Crystal  Symmetry  Theory  Formation energy [eV atom⁻¹]
MoSiC2  R3m  PET-MAD-S 1.6 (machine-learned potential)  0.19